Calculated properties

We ran transition-state theory on optB88-vdW//r²SCAN+rVV10 on the reaction Ru(chd)(CO)3 → Ru(chd)(CO)2* + CO (Ru(chd)(CO)3 = tricarbonyl(1,3-cyclohexadiene)ruthenium) at a full inhibitor layer of acetylacetone (enol) (bound by Hacac + NH2* → C5H7O2* + NH3; 3.4 per nm²) on amorphous Si3N4 with 4.3 NH2 and 4.3 NH per nm² (1.16 nm² cell, gas at 10 Pa) (remark: not checked against measurements; from a constrained structure, not a true saddle; its edge-sharing tetrahedra may be unusually reactive; one patch of a glass that a learned potential made; the slab has a lower form; with estimated vibrations) and found that its log10 of the rate constant of the reaction from the adsorbed state in s⁻¹ (250 °C) is -40.5.

We ran harmonic transition-state theory on r²SCAN+rVV10//rev-vdW-DF2 on SiBr* → Br* + Si* on Mo(111) (remark: the same calculation in rev-vdW-DF2 missed its lab check on barriers; no saddle, as the path falls straight to the products; a reactant or product has no intact minimum) and found that its log10 of the backward rate constant in s⁻¹ (300 °C, per site at unit coverages) is 0.4.

We ran scalar-relativistic r²SCAN on an isolated neutral Sc–Zn atom pair (lowest-lying electronic state obtained) and found that its energy of the next electron configuration found above the lowest (0.7 Å apart) is 0.33 eV, its energy of the next electron configuration found above the lowest (0.9 Å apart) is 0.42 eV, its energy of the next electron configuration found above the lowest (1 Å apart) is 0.41 eV, its energy of the next electron configuration found above the lowest (1.1 Å apart) is 0.40 eV, its energy of the next electron configuration found above the lowest (1.2 Å apart) is 0.35 eV and its energy of the next electron configuration found above the lowest (1.3 Å apart) is 0.02 eV.

When interstitial H next to interstitial N in wurtzite GaN (space group P63mc) (charge 0, C1 symmetry, local vibrational mode: the 8th highest of 8, in a phonon gap) is calculated with r²SCAN, the share of the mode's kinetic energy (on an N 1.02 Å from the defect's H) is 0.52, the share of the mode's kinetic energy (on a Ga 1.86 Å from the defect's N) is 0.13, the share of the mode's kinetic energy (on the defect's N) is 0.11, the share of the mode's kinetic energy (on the defect's H) is 0.04, the share of the mode's kinetic energy (on a Ga 1.87 Å from the defect's N) is 0.03 and the share of the mode's kinetic energy (on a nearby Ga) is 0.03.

When substitutional Hf at the Ni site 0.2 Å below the Al/Ni-terminated NiAl(110) surface is calculated with rev-vdW-DF2 (remark: run without spin, though it may be magnetic), the height of Hf above the clean surface's top atoms is 0.45 Å, the displacement of Hf from the lattice site is 0.64 Å, the distance from Hf to the nearest Al is 2.70 Å, the distance from Hf to the nearest Ni is 2.87 Å, the Bader charge of Hf is 0.65 e and the largest displacement of a host atom is 0.22 Å.

When one arsenic atom substituting for silicon in the uppermost plane of the silicon-terminated (112) face of tetragonal WSi2 is calculated with r²SCAN+rVV10 on rescaled rev-vdW-DF2 geometries (remark: the same calculation in rev-vdW-DF2 missed its lab check on pure metals), the substitution energy (As taken from gaseous AsH3 minus 3/2 H2, Si returned to solid Si) is -1.27 eV and the segregation energy (from the like site 4.4 Å deep, negative if this site is favored) is -1.42 eV.

We ran HSE06 ΔSCF on r²SCAN+rVV10 geometries on an N atom (bonded to 2 C and Sn, and to In of the surface) of intact adsorbed Sn(NMe2)4 on clean amorphous InGaZnO4 surface (adsorbate coverage of 0.86 per nm²) (remark: its lab check passed, but had no case like this; one small patch, and a learned potential made the glass) and found that its core-level N 1s binding energy (from the vacuum level of the adsorbate-free surface, calibrated to one measured line) is 404.14 eV.

We ran rev-vdW-DF2 on SiIN(C(CH3)(NCH3))(CH3) on the NiSi(111) surface terminated by both Ni and Si and found that its Si-I bond length within the adsorbate is 2.63 Å.

When the formation of [TiF5(OH)]²⁻ from [TiOF4]²⁻ and HF in aqueous solution is calculated with ωB97M-V/SMD//B3LYP-D4 with 12 explicit outer waters (remark: not checked against measurements, and ωB97M-V/SMD's mean absolute error on binding constants is 1.8 log units), the log10 of the equilibrium constant at 25 °C is 6.9 and the standard Gibbs energy of reaction at 25 °C is -39.6 kJ/mol.

When B-substituted wurtzite Al0.67Sc0.33N (8.33% cation-site substitution) ((0001) thin film, in-plane biaxial strain -1%, one Al28Sc16B4N48 quasirandom supercell, homogeneous ferroelectric switching along the path through the planar h-BN-like configuration) is calculated with LDA (remark: not checked against measurements), the switching barrier is 197.0 meV per formula unit and the energy of the reversed state relative to the start, with the dopants left in place is 17.6 meV per formula unit.

When adsorption structure of H2O on bare, non-hydroxylated β-Mo2N(001) (not dissociated, surface concentration 0.69E14 cm-2) is calculated with vdW-DF2 (remark: the same calculation in r2SCAN+rVV10 missed its lab check; the surface is metastable, as it has a lower form), the adsorption energy (negative if bound) is -0.67 eV.

We ran r²SCAN+rVV10 on a perovskite SrTiO3 supercell of 4 formula units with 1 Sr replaced by La and another 1 by Na (lowest-energy config. found, stress = 0, SG P1, pseudocubic a ≤ b ≤ c) (remark: not checked against measurements; functionals disagree on how polar it is; the soft mode is very sensitive to the pseudopotentials; the cell is polar, so this may be a frozen ferroelectric's response; its symmetry isn't settled; omits the quantum motion that keeps real SrTiO3 non-polar; includes local shifts around the defects) and found that its ionic polarization from formal charges is 5.7 μC/cm².

We ran rev-vdW-DF2 on CH3NC(CH3)NCH2 adsorbed on Al/Co-terminated CoAl(110) (remark: this method missed its lab check on binding energies) and found that its harmonic free energy of adsorption at 10 Pa (200 °C) is -1.42 eV, its harmonic free energy of adsorption at 10 Pa (300 °C) is -1.09 eV and its harmonic free energy of adsorption at 10 Pa (400 °C) is -0.76 eV.

We ran ωB97M-V//r²SCAN+rVV10 on NH3 on hydroxylated β-phase Ga2O3(010), 5.8 terminal and 5.8 bridging OH per nm² (not dissociated, surface concentration 0.73E14 cm-2) (remark: not checked against measurements) and found that its adsorption energy (negative if bound) is -1.14 eV.

When the decomposition of chemisorbed or physisorbed CH2CHC to surface-bound CHCHC and H on N/Ti-terminated TiN(100) is calculated with rev-vdW-DF2 (remark: this method missed its lab check), the activation barrier from the adsorbed reactant is 1.24 eV.

When polar orthorhombic (Pca21) Hf0.5Zr0.5O2 with La on 6.25% of the cation sites and compensating vacancies on 1.56% of the O sites (one Hf15Zr15La2O63 quasi-random supercell as a single-domain (001) film, equibiaxial strain of -3%, Voigt axes set with 1 on the long axis and 3 on the polarization vector counted from the fluorite structure) is calculated with r²SCAN+rVV10 (remark: not checked against measurements), the elastic constant C44 is 91 GPa, the elastic constant C55 is 96 GPa and the elastic constant C66 is 137 GPa.

We ran rev-vdW-DF2 on Al(CH3CH(CH2)CH3)(Cp)* → Al(Cp)* + CH3CH(CH2)CH3* on Al/Rh-terminated RhAl(110) (remark: this method puts whole depositions too far uphill) and found that its reaction energy (each species adsorbed separately) is 0.15 eV.

When an O atom (neighbours Ga at 1.86 Å (which has 4 O), Ga at 1.96 Å (4 O), In at 2.27 Å (5 O), In at 2.57 Å (6 O); 2.08 Å from the defect) at an O vacancy (charge 0; the missing O was bonded to 1 In, 2 Ga and 1 Zn; nearest metals In at 1.7 Å, Ga at 2.0 Å, Zn at 2.1 Å, Ga at 2.2 Å and In at 3.7 Å) in amorphous oxide with a metal composition of In:Ga:Zn = 3:1:2 (broadening = 1 eV, energy calibrated to expt. ZnO peak) is calculated with r²SCAN with a full core hole (remark: such values missed their lab check; a learned potential made the glass; it may ionize in a larger cell), the onset of the O K-edge absorption (where the cross-section reaches 0.25 Mb) is 532.07 eV, the centroid of the O K-edge absorption (over 528 to 548 eV) is 538.59 eV, the peak energy of the O K-edge absorption (1st of 3 peaks) is 533.6 eV, the peak energy of the O K-edge absorption (2nd of 3 peaks) is 537.3 eV and the peak energy of the O K-edge absorption (3rd of 3 peaks) is 541.1 eV.

We ran r²SCAN on the B-S pair (B_Si–S_O) in alpha-quartz silica (charge 0, C1 symmetry, local vibrational mode: the 2nd highest of 4) (remark: its lab check passed, but had no case like this) and found that its isotope shift of the harmonic wavenumber (¹⁰B in place of ¹¹B at the defect's B) is 31.7 cm-1 and its isotope shift of the harmonic wavenumber (¹⁸O in place of ¹⁶O at an O 1.38 Å from the defect's B) is -15.6 cm-1.

When the aqueous species Fe(CN)(H2O)5⁺ (octahedral, quintet, ligand bound by 1 C; ligand, in any protonation state: cyanide) is calculated with ωB97M-V/SMD//B3LYP-D4 with no outer waters, the HOMO energy is -8.799 eV, the LUMO energy (may be a diffuse state) is 0.491 eV, the continuum solvation energy is -396.0 kJ/mol and the dipole moment (about the center of mass) is 15.45 D.

We ran r²SCAN ΔSCF on r²SCAN+rVV10 geometries on a surface Al atom (bonded to 3 O, and to S of the adsorbate; 0.6 Å above the adsorbate-free surface's top heavy atom) beside reacted H2S (split into SH (on Al) and H (on O)) on bare α-Al2O3(0001) (coverage 0.73 per nm²) (remark: its lab check passed, but had no case like this; other products may be lower) and found that its core-level Al 2p3/2 binding-energy shift (relative to the substrate's own line) is -0.30 eV, its initial-state part of the Al 2p3/2 shift (relative to the substrate's own line) is -0.53 eV and its final-state (screening) part of the Al 2p3/2 shift (relative to the substrate's own line) is 0.23 eV.

When Li3Ga2 (space group R-3m) (r2SCAN structure) is calculated with r²SCAN, the mean Fermi velocity is 10.3 ×10⁵ m/s.

When In-substituted wurtzite AlN (8.33% cation-site substitution) ((0001) film, ε_xx = ε_yy = +1%, single SQS cell (Al44In4N48)) is calculated with r²SCAN (remark: not checked against measurements), the static permittivity perpendicular to c (at fixed strain) is 8.29 and the static permittivity along c (at fixed strain) is 9.68.

We ran r²SCAN on a Zn atom (with a share of the trapped electrons; neighbours O at 1.88, 1.99 and 2.09 Å; nearest metal Zn at 2.49 Å; 1.83 Å from the defect) at an O vacancy (charge 0; the missing O was bonded to 1 Ga and 3 Zn; nearest metals Zn at 1.3 Å, Zn at 1.6 Å, Zn at 1.8 Å, Ga at 2.3 Å and Zn at 3.3 Å) in amorphous gallium zinc oxide with an atomic Ga:Zn ratio of 1:5 (remark: not checked against measurements; a learned potential made the glass; with the core hole its sign may differ) and found that its initial-state Zn 1s binding-energy shift (relative to its element's mean in the defect-free film) is 0.42 eV and its initial-state Zn 1s binding-energy shift (relative to the same atom without the defect) is 1.02 eV.